Simulation summary

Within rev-vdW-DF2, NiBrI (R3m) (-2% biaxial strain in the (0001) plane) is found to have a (0001) out-of-plane strain of 1.374 %. SiSn (P63mc) (-0.5% biaxial strain in the (0001) plane) was studied in DFT-PBE (remark: doubtful), where its (0001) out-of-plane strain equals 0.174 %.